DFT results

Formula	Space group	Case	Functional	Remark	Result	experimental value
Al₃Co₅	Im3̄m, no. 229	-	r²SCAN	-	average DOS within approximately ±0.2 eV of the Fermi level 0.242 states/eV per atom; degree of spin polarisation around E_F 66.65 %; largest on-site spin moment 2.196 μB	-
ordered Si₀.₅Ge₀.₂₅Sn₀.₂₅	R3m, no. 160	(0001) in-plane biaxial strain of +1.6%	PBEsol	-	average DOS within approximately ±0.2 eV of the Fermi level 0.057 states/eV per atom; E(ε) − E(0) 5.132 meV/atom; average in-plane stress (tensile positive) 2.232 GPa	-
In₃MgBa₂	Cm, no. 8	-	PBEsol+D3(BJ)	-	average DOS within approximately ±0.2 eV of the Fermi level 0.555 states/eV per atom	-
NiRu₂Y₃	P4/mmm, no. 123	-	LDA	-	average DOS within approximately ±0.2 eV of the Fermi level 0.393 states/eV per atom	-
Au₂WNb	Pmmm, no. 47	-	HSE06	-	average DOS within approximately ±0.2 eV of the Fermi level 0.694 states/eV per atom; average Fermi velocity 5.343 10⁵ m/s	-
CoTiGe	P6₃/mmc, no. 194	using the MnCoGe cell parameters	HSE06	-	average DOS within approximately ±0.2 eV of the Fermi level 0.249 states/eV per atom; degree of spin polarisation around E_F -4.72 %; largest on-site spin moment 1.374 μB	-
RhCu	P4/nmm	-	LAK	-	average DOS within approximately ±0.2 eV of the Fermi level 0.961 states/eV per atom; average Fermi velocity 2.924 10⁵ m/s	-
MnNb₄	I4/m, no. 87	(001) in-plane biaxial strain of +1%	r²SCAN	-	average DOS within approximately ±0.2 eV of the Fermi level 0.884 states/eV per atom; E(ε) − E(0) 2.862 meV/atom; average in-plane stress (tensile positive) 2.632 GPa	-
NiFe₂Ta	P4/mmm, no. 123	at 2.5 GPa	PBEsol	-	average DOS within approximately ±0.2 eV of the Fermi level 0.830 states/eV per atom; average Fermi velocity 3.024 10⁵ m/s; degree of spin polarisation around E_F -37.60 %; largest on-site spin moment 1.455 μB	-
Y₄P₃Se	I4/mmm, no. 139	-	HSE06	-	average DOS within approximately ±0.2 eV of the Fermi level 0.181 states/eV per atom	-
Al₃Fe₄	I4/mmm, no. 139	+4.5% [001] uniaxial strain	PBEsol	-	average DOS within approximately ±0.2 eV of the Fermi level 0.696 states/eV per atom; degree of spin polarisation around E_F -8.68 %; largest on-site spin moment 1.955 μB; E(ε) − E(0) 4.790 meV/atom; uniaxial stress (tension positive) 2.871 GPa	-
ZnRu₂Mo	Fm3̄m, no. 225	at 10 GPa	SCAN	-	average DOS within approximately ±0.2 eV of the Fermi level 0.170 states/eV per atom; average Fermi velocity 5.142 10⁵ m/s	-
Al₄NiPtRh₂	R3̄m, no. 166	+3% shear, axes [11̄00] and [0001]	PBEsol	-	average DOS within approximately ±0.2 eV of the Fermi level 0.544 states/eV per atom; E(ε) − E(0) 0.333 meV/atom; tangential stress 0.343 GPa	-
RhV	Cmmm, no. 65	-	vdW-DF-cx	-	average DOS within approximately ±0.2 eV of the Fermi level 0.761 states/eV per atom; average Fermi velocity 2.735 10⁵ m/s	-
Zn₃AgZr₄	P4/mmm, no. 123	-	HSE06	-	average DOS within approximately ±0.2 eV of the Fermi level 0.446 states/eV per atom	-
InTi₂N MAX phase	-	-	r²SCAN	-	average DOS within approximately ±0.2 eV of the Fermi level 0.535 states/eV per atom	-
CuZnYSi₂	I4̄m2, no. 119	-	LDA	-	average DOS within approximately ±0.2 eV of the Fermi level 0.298 states/eV per atom	-
Zr2Ti3VO2	Imm2	-	HSE06	-	average DOS within approximately ±0.2 eV of the Fermi level 0.439 states/eV per atom	-
BaZnSi3	I4mm	-	WC	-	average DOS within approximately ±0.2 eV of the Fermi level 0.321 states/eV per atom	-
ordered Mg₀.₅Hg₀.₅MoN₂	P3̄m1, no. 164	-	optB88-vdW	-	average DOS within approximately ±0.2 eV of the Fermi level 0.387 states/eV per atom	-
CaGeN	P4/nmm	+2% uniaxial strain along [001]	HSE06	-	average DOS within approximately ±0.2 eV of the Fermi level 0.146 states/eV per atom; E(ε) − E(0) 4.916 meV/atom; uniaxial stress (tension positive) 4.834 GPa	-
L12 Ni₃Mn	Pm3̄m, no. 221	+1% [001] uniaxial strain	r²SCAN	-	average DOS within approximately ±0.2 eV of the Fermi level 0.484 states/eV per atom; average Fermi velocity 4.676 10⁵ m/s; degree of spin polarisation around E_F -25.47 %; largest on-site spin moment 3.623 μB; E(ε) − E(0) 0.589 meV/atom; uniaxial stress (tension positive) 1.677 GPa	unstrained Ni3Mn (Pm-3m): ordered moment = 3.2 μB (for Mn, ordered alloy)
V₃TaP₂	I4mm, no. 107	-	HSE06	-	average DOS within approximately ±0.2 eV of the Fermi level 0.434 states/eV per atom	-
Au5Al3	Cmmm	-	optB86b-vdW	-	average DOS within approximately ±0.2 eV of the Fermi level 0.239 states/eV per atom	-
C15 ZrCo2	Fd-3m	-	r²SCAN	-	average DOS within approximately ±0.2 eV of the Fermi level 1.217 states/eV per atom	-
FeZn₅V₂	C222, no. 21	using the V₂AlZn₅ cell parameters	r²SCAN	-	average DOS within approximately ±0.2 eV of the Fermi level 0.770 states/eV per atom; degree of spin polarisation around E_F 18.62 %; largest on-site spin moment 2.891 μB	-
Nb₂HfC₃	P3̄m1, no. 164	-	AM05	-	average DOS within approximately ±0.2 eV of the Fermi level 0.300 states/eV per atom	-
AgGaSSe	R3m	-	MGGAC	-	average DOS within approximately ±0.2 eV of the Fermi level 0.472 states/eV per atom	-
AlCu₄Mg₃	P4/mmm, no. 123	using the Mg₃Rh₄Al cell parameters	HSE06	-	average DOS within approximately ±0.2 eV of the Fermi level 0.216 states/eV per atom	-
SnCu₂Ca	P4/mmm, no. 123	-	PBEsol	-	average DOS within approximately ±0.2 eV of the Fermi level 0.428 states/eV per atom; average Fermi velocity 7.812 10⁵ m/s; Hill-averaged shear modulus G_H 32.51 GPa; isotropic Young's modulus in the Voigt–Reuss–Hill (VRH) scheme 84.36 GPa; elastic stiffness c11 115.0 GPa; elastic stiffness c12 45.54 GPa	-
CoAu₇	Fm3̄m, no. 225	-	HSE06	not the ground state	average DOS within approximately ±0.2 eV of the Fermi level 0.270 states/eV per atom; degree of spin polarisation around E_F 0.03 %; largest on-site spin moment 2.112 μB	-
CaScNi2As2	P-3m1	-	HSE06	-	average DOS within approximately ±0.2 eV of the Fermi level 0.251 states/eV per atom	-